Calculated properties

formula, space group, method, elastic constant C44 [GPa], Poisson's ratio (Hill average), longitudinal speed of sound in a polycrystal [km/s], transverse speed of sound in a polycrystal [km/s], elastic Debye temperature [K]
Ir3Ge4, R-3m, MACE-MPA-0 (machine-learned potential), 70.77, 0.380, 4.149, 1.827, 239.0